Relaxed structures from a DFT study of Al(C2H5)Br2 adsorbed on Al-terminated D023-ZrAl3(110)

They can include metastable forms and reference structures, such as a clean host or a free molecule. Learned potentials proposed many of the starting structures, and made any amorphous part.

A slab (Al67Br2C2H5Zr18), relaxed in rev-vdW-DF2 with the first 48 atoms held:
94
Lattice="12.1265 0 0 -0.2084 12.1247 0 0 0 27.5" pbc="T T F"
Al 6.063 0 6
Al 0.993 1.01 6
Al 8.05 2.021 6
Al 2.979 3.031 6
Al 10.036 4.042 6
Al 4.966 5.052 6
Al -0.104 6.062 6
Al 6.952 7.073 6
Al 1.882 8.083 6
Al 8.938 9.094 6
Al 3.869 10.104 6
Al 10.925 11.114 6
Al 3.529 0.505 7.417
Zr 10.662 1.439 7.417
Zr 5.437 2.602 7.417
Al 0.444 3.537 7.417
Al 7.502 4.546 7.417
Zr 2.508 5.481 7.417
Zr 9.41 6.644 7.417
Al 4.416 7.579 7.417
Al 11.474 8.588 7.417
Zr 6.481 9.523 7.417
Zr 1.256 10.685 7.417
Al 8.389 11.62 7.417
Al 6.063 0 8.834
Al 0.993 1.01 8.834
Al 8.05 2.021 8.834
Al 2.979 3.031 8.834
Al 10.036 4.042 8.834
Al 4.966 5.052 8.834
Al -0.104 6.062 8.834
Al 6.952 7.073 8.834
Al 1.882 8.083 8.834
Al 8.938 9.094 8.834
Al 3.869 10.104 8.834
Al 10.925 11.114 8.834
Zr 3.451 0.581 10.25
Al 10.584 1.516 10.25
Al 5.515 2.525 10.25
Zr 0.522 3.46 10.25
Zr 7.423 4.623 10.25
Al 2.43 5.558 10.25
Al 9.488 6.567 10.25
Zr 4.495 7.502 10.25
Zr 11.396 8.665 10.25
Al 6.403 9.599 10.25
Al 1.334 10.608 10.25
Zr 8.467 11.543 10.25
Al 8.046 2.019 11.572
Al 10.039 4.044 11.582
Al -0.104 6.06 11.586
Al 1.89 8.078 11.579
Al 3.872 10.11 11.565
Al 5.848 12.12 11.617
Al 1.014 1.029 11.722
Al 2.968 3.013 11.722
Al 4.978 5.06 11.715
Al 6.938 7.063 11.713
Al 8.944 9.111 11.712
Al 10.927 11.118 11.683
Zr 10.657 1.459 13.039
Zr 5.452 2.592 13.041
Zr 2.494 5.478 13.045
Zr 9.408 6.641 13.049
Zr 1.272 10.67 13.046
Zr 6.458 9.526 13.1
Al 3.503 0.54 13.412
Al 0.512 3.472 13.424
Al 7.449 4.59 13.377
Al 4.471 7.486 13.371
Al 11.389 8.668 13.424
Al 8.448 11.56 13.382
Al 8.059 2.043 14.214
Al 10.041 4.055 14.235
Al 12.014 6.066 14.24
Al 1.863 8.067 14.225
Al 3.841 10.063 14.201
Al 6.086 0.043 14.376
Al 1.019 1.02 14.543
Al 2.984 3.001 14.543
Al 4.977 5.045 14.528
Al 6.963 7.012 14.506
Al 10.948 11.158 14.463
Al 8.93 9.047 14.622
Al 6.4 9.598 16.014
H 3.811 7.704 16.58
Br 5.904 11.951 16.892
Br 8.876 9.552 17.043
H 3.56 9.241 17.439
H 6.154 7.535 17.51
C 4.115 8.289 17.465
C 5.63 8.51 17.492
H 3.761 7.734 18.35
H 5.931 9.024 18.422

A slab (Al67Br2C2H5Zr18), relaxed in rev-vdW-DF2 with the first 48 atoms held:
94
Lattice="12.1265 0 0 -0.2084 12.1247 0 0 0 27.5" pbc="T T F"
Al 6.063 0 6
Al 0.993 1.01 6
Al 8.05 2.021 6
Al 2.979 3.031 6
Al 10.036 4.042 6
Al 4.966 5.052 6
Al -0.104 6.062 6
Al 6.952 7.073 6
Al 1.882 8.083 6
Al 8.938 9.094 6
Al 3.869 10.104 6
Al 10.925 11.114 6
Al 3.529 0.505 7.417
Zr 10.662 1.439 7.417
Zr 5.437 2.602 7.417
Al 0.444 3.537 7.417
Al 7.502 4.546 7.417
Zr 2.508 5.481 7.417
Zr 9.41 6.644 7.417
Al 4.416 7.579 7.417
Al 11.474 8.588 7.417
Zr 6.481 9.523 7.417
Zr 1.256 10.685 7.417
Al 8.389 11.62 7.417
Al 6.063 0 8.834
Al 0.993 1.01 8.834
Al 8.05 2.021 8.834
Al 2.979 3.031 8.834
Al 10.036 4.042 8.834
Al 4.966 5.052 8.834
Al -0.104 6.062 8.834
Al 6.952 7.073 8.834
Al 1.882 8.083 8.834
Al 8.938 9.094 8.834
Al 3.869 10.104 8.834
Al 10.925 11.114 8.834
Zr 3.451 0.581 10.25
Al 10.584 1.516 10.25
Al 5.515 2.525 10.25
Zr 0.522 3.46 10.25
Zr 7.423 4.623 10.25
Al 2.43 5.558 10.25
Al 9.488 6.567 10.25
Zr 4.495 7.502 10.25
Zr 11.396 8.665 10.25
Al 6.403 9.599 10.25
Al 1.334 10.608 10.25
Zr 8.467 11.543 10.25
Al 6.056 0.004 11.586
Al 8.049 2.023 11.586
Al 10.032 4.039 11.582
Al -0.102 6.064 11.57
Al 1.889 8.088 11.616
Al 3.866 10.097 11.565
Al 1.006 1.019 11.706
Al 2.969 3.024 11.713
Al 4.978 5.071 11.722
Al 6.932 7.054 11.722
Al 8.938 9.091 11.688
Al 10.917 11.096 11.714
Zr 10.664 1.439 13.05
Zr 5.452 2.605 13.046
Zr 2.493 5.493 13.04
Zr 9.414 6.624 13.04
Zr 6.466 9.536 13.048
Zr 1.278 10.682 13.093
Al 3.475 0.596 13.372
Al 0.496 3.493 13.38
Al 7.433 4.611 13.423
Al 4.444 7.542 13.414
Al 11.414 8.65 13.389
Al 8.473 11.541 13.438
Al 6.077 0.016 14.236
Al 8.057 2.017 14.24
Al 10.031 4.028 14.235
Al 12.011 6.04 14.211
Al 3.898 10.145 14.199
Al 1.857 8.043 14.373
Al 0.984 1.065 14.492
Al 2.969 3.04 14.521
Al 4.961 5.082 14.542
Al 6.927 7.062 14.542
Al 8.921 9.054 14.471
Al 10.94 11.155 14.638
Al 1.394 10.611 16.009
Br 1.794 8.242 16.884
H 3.398 11.849 16.987
Br 11.109 10.765 17.087
H 2.113 0.599 17.294
C 2.361 11.716 17.352
C 2.361 11.226 18.802
H 2.875 10.258 18.901
H 1.337 11.092 19.185
H 2.869 11.938 19.473

A slab (Al67Br2C2H5Zr18), relaxed in rev-vdW-DF2 with the first 48 atoms held:
94
Lattice="12.1265 0 0 -0.2084 12.1247 0 0 0 27.5" pbc="T T F"
Al 6.063 0 6
Al 0.993 1.01 6
Al 8.05 2.021 6
Al 2.979 3.031 6
Al 10.036 4.042 6
Al 4.966 5.052 6
Al -0.104 6.062 6
Al 6.952 7.073 6
Al 1.882 8.083 6
Al 8.938 9.094 6
Al 3.869 10.104 6
Al 10.925 11.114 6
Al 3.529 0.505 7.417
Zr 10.662 1.439 7.417
Zr 5.437 2.602 7.417
Al 0.444 3.537 7.417
Al 7.502 4.546 7.417
Zr 2.508 5.481 7.417
Zr 9.41 6.644 7.417
Al 4.416 7.579 7.417
Al 11.474 8.588 7.417
Zr 6.481 9.523 7.417
Zr 1.256 10.685 7.417
Al 8.389 11.62 7.417
Al 6.063 0 8.834
Al 0.993 1.01 8.834
Al 8.05 2.021 8.834
Al 2.979 3.031 8.834
Al 10.036 4.042 8.834
Al 4.966 5.052 8.834
Al -0.104 6.062 8.834
Al 6.952 7.073 8.834
Al 1.882 8.083 8.834
Al 8.938 9.094 8.834
Al 3.869 10.104 8.834
Al 10.925 11.114 8.834
Zr 3.451 0.581 10.25
Al 10.584 1.516 10.25
Al 5.515 2.525 10.25
Zr 0.522 3.46 10.25
Zr 7.423 4.623 10.25
Al 2.43 5.558 10.25
Al 9.488 6.567 10.25
Zr 4.495 7.502 10.25
Zr 11.396 8.665 10.25
Al 6.403 9.599 10.25
Al 1.334 10.608 10.25
Zr 8.467 11.543 10.25
Al 6.07 0.006 11.572
Al 8.044 2.014 11.57
Al 10.031 4.043 11.589
Al -0.103 6.066 11.586
Al 1.879 8.083 11.586
Al 3.869 10.112 11.59
Al 0.985 1.005 11.675
Al 2.971 3.017 11.704
Al 4.982 5.061 11.71
Al 6.956 7.079 11.683
Al 8.958 9.113 11.725
Al 10.904 11.094 11.724
Zr 10.638 1.451 13.042
Zr 2.51 5.484 13.049
Zr 9.432 6.637 13.042
Zr 6.47 9.545 13.048
Zr 1.262 10.664 13.041
Zr 5.438 2.596 13.11
Al 3.428 0.582 13.364
Al 0.501 3.467 13.384
Al 7.419 4.642 13.379
Al 4.491 7.517 13.414
Al 11.418 8.643 13.41
Al 8.44 11.573 13.428
Al 8.068 2.052 14.211
Al 10.038 4.051 14.241
Al -0.089 6.054 14.242
Al 1.89 8.07 14.241
Al 3.857 10.101 14.242
Al 5.825 12.1 14.21
Al 0.951 0.97 14.454
Al 6.991 7.108 14.461
Al 8.96 9.111 14.545
Al 10.906 11.096 14.546
Al 2.931 3.088 14.579
Al 4.924 5.086 14.611
Al 5.366 2.526 16.004
H 8.225 1.186 16.688
Br 2.859 2.413 16.975
Br 5.543 4.945 17.038
H 5.891 0.446 17.394
C 6.201 1.504 17.491
C 7.725 1.606 17.584
H 8.063 2.65 17.685
H 8.129 1.044 18.442
H 5.732 1.872 18.42

A slab (Al67Br2C2H5Zr18), relaxed in rev-vdW-DF2 with the first 48 atoms held:
94
Lattice="12.1265 0 0 -0.2084 12.1247 0 0 0 27.5" pbc="T T F"
Al 6.063 0 6
Al 0.993 1.01 6
Al 8.05 2.021 6
Al 2.979 3.031 6
Al 10.036 4.042 6
Al 4.966 5.052 6
Al -0.104 6.062 6
Al 6.952 7.073 6
Al 1.882 8.083 6
Al 8.938 9.094 6
Al 3.869 10.104 6
Al 10.925 11.114 6
Al 3.529 0.505 7.417
Zr 10.662 1.439 7.417
Zr 5.437 2.602 7.417
Al 0.444 3.537 7.417
Al 7.502 4.546 7.417
Zr 2.508 5.481 7.417
Zr 9.41 6.644 7.417
Al 4.416 7.579 7.417
Al 11.474 8.588 7.417
Zr 6.481 9.523 7.417
Zr 1.256 10.685 7.417
Al 8.389 11.62 7.417
Al 6.063 0 8.834
Al 0.993 1.01 8.834
Al 8.05 2.021 8.834
Al 2.979 3.031 8.834
Al 10.036 4.042 8.834
Al 4.966 5.052 8.834
Al -0.104 6.062 8.834
Al 6.952 7.073 8.834
Al 1.882 8.083 8.834
Al 8.938 9.094 8.834
Al 3.869 10.104 8.834
Al 10.925 11.114 8.834
Zr 3.451 0.581 10.25
Al 10.584 1.516 10.25
Al 5.515 2.525 10.25
Zr 0.522 3.46 10.25
Zr 7.423 4.623 10.25
Al 2.43 5.558 10.25
Al 9.488 6.567 10.25
Zr 4.495 7.502 10.25
Zr 11.396 8.665 10.25
Al 6.403 9.599 10.25
Al 1.334 10.608 10.25
Zr 8.467 11.543 10.25
Al 6.067 0.003 11.582
Al 8.05 2.019 11.586
Al 10.045 4.038 11.587
Al -0.101 6.069 11.569
Al 1.878 8.077 11.615
Al 3.868 10.102 11.564
Al 1.002 1.015 11.704
Al 2.966 3.025 11.706
Al 4.972 5.072 11.715
Al 6.952 7.073 11.692
Al 8.958 9.112 11.721
Al 10.912 11.094 11.722
Zr 10.647 1.436 13.044
Zr 5.435 2.606 13.048
Zr 9.422 6.631 13.049
Zr 6.477 9.541 13.04
Zr 1.274 10.671 13.036
Zr 2.484 5.484 13.102
Al 3.474 0.556 13.385
Al 0.493 3.447 13.365
Al 7.418 4.625 13.442
Al 4.477 7.516 13.394
Al 11.445 8.626 13.42
Al 8.457 11.556 13.422
Al 6.069 0.017 14.234
Al 8.041 2.024 14.24
Al 10.021 4.026 14.24
Al 11.988 6.022 14.208
Al 3.885 10.133 14.202
Al 1.909 8.13 14.371
Al 1 0.994 14.5
Al 2.989 2.985 14.489
Al 6.966 7.108 14.479
Al 8.962 9.105 14.541
Al 10.93 11.087 14.542
Al 4.954 5.012 14.65
Al 2.335 5.598 16.017
H 0.481 2.946 16.697
Br 2.122 8.04 16.861
Br 4.714 5.281 17.114
H 0.211 5.356 17.398
C 1.198 4.861 17.477
H 1.982 2.817 17.641
C 1.016 3.345 17.576
H 1.65 5.256 18.405
H 0.43 3.056 18.465

A slab (Al67Br2C2H5Zr18), relaxed in rev-vdW-DF2 with the first 48 atoms held:
94
Lattice="12.1265 0 0 -0.2084 12.1247 0 0 0 27.5" pbc="T T F"
Al 6.063 0 6
Al 0.993 1.01 6
Al 8.05 2.021 6
Al 2.979 3.031 6
Al 10.036 4.042 6
Al 4.966 5.052 6
Al -0.104 6.062 6
Al 6.952 7.073 6
Al 1.882 8.083 6
Al 8.938 9.094 6
Al 3.869 10.104 6
Al 10.925 11.114 6
Al 3.529 0.505 7.417
Zr 10.662 1.439 7.417
Zr 5.437 2.602 7.417
Al 0.444 3.537 7.417
Al 7.502 4.546 7.417
Zr 2.508 5.481 7.417
Zr 9.41 6.644 7.417
Al 4.416 7.579 7.417
Al 11.474 8.588 7.417
Zr 6.481 9.523 7.417
Zr 1.256 10.685 7.417
Al 8.389 11.62 7.417
Al 6.063 0 8.834
Al 0.993 1.01 8.834
Al 8.05 2.021 8.834
Al 2.979 3.031 8.834
Al 10.036 4.042 8.834
Al 4.966 5.052 8.834
Al -0.104 6.062 8.834
Al 6.952 7.073 8.834
Al 1.882 8.083 8.834
Al 8.938 9.094 8.834
Al 3.869 10.104 8.834
Al 10.925 11.114 8.834
Zr 3.451 0.581 10.25
Al 10.584 1.516 10.25
Al 5.515 2.525 10.25
Zr 0.522 3.46 10.25
Zr 7.423 4.623 10.25
Al 2.43 5.558 10.25
Al 9.488 6.567 10.25
Zr 4.495 7.502 10.25
Zr 11.396 8.665 10.25
Al 6.403 9.599 10.25
Al 1.334 10.608 10.25
Zr 8.467 11.543 10.25
Al 8.047 2.019 11.57
Al 10.039 4.044 11.582
Al -0.104 6.06 11.586
Al 1.89 8.079 11.586
Al 3.871 10.111 11.565
Al 5.848 12.12 11.617
Al 1.014 1.029 11.722
Al 2.968 3.012 11.722
Al 4.977 5.059 11.712
Al 6.94 7.064 11.706
Al 8.945 9.112 11.713
Al 10.925 11.117 11.688
Zr 10.657 1.459 13.04
Zr 5.453 2.59 13.041
Zr 2.494 5.478 13.046
Zr 9.409 6.644 13.049
Zr 1.27 10.672 13.047
Zr 6.457 9.526 13.091
Al 3.503 0.539 13.414
Al 0.512 3.472 13.423
Al 7.448 4.593 13.382
Al 4.469 7.489 13.366
Al 11.389 8.668 13.44
Al 8.448 11.558 13.389
Al 8.061 2.044 14.212
Al 10.041 4.056 14.235
Al 12.014 6.067 14.24
Al 1.867 8.068 14.236
Al 3.838 10.063 14.2
Al 6.089 0.038 14.378
Al 1.018 1.021 14.542
Al 2.984 3 14.542
Al 4.974 5.044 14.518
Al 6.962 7.02 14.489
Al 10.942 11.155 14.47
Al 8.921 9.054 14.637
Al 6.32 9.571 16.015
H 4.411 8.087 16.751
Br 5.943 11.963 16.886
Br 8.737 9.46 17.081
C 5.262 8.502 17.326
H 6.459 6.653 17.368
C 5.983 7.367 18.065
H 4.821 9.204 18.055
H 5.288 6.783 18.692
H 6.781 7.749 18.719
